Simulation summary

We ran rev-vdW-DF2 on the Mo(CO)2(NO)/Mo(111) adsorption system (remark: this method missed its lab check) and found that its ΔEf (vs. Mo(s), CH4(g), H2O(g), NH3(g), H2(g)) is 2.50 eV.
We ran rev-vdW-DF2 on CH3CH2CH2 adsorbed on Si-terminated IrSi(011) (axes b < a < c) (remark: this method missed its lab check) and found that its energy of formation from CH4(g) and H2(g) is 0.92 eV.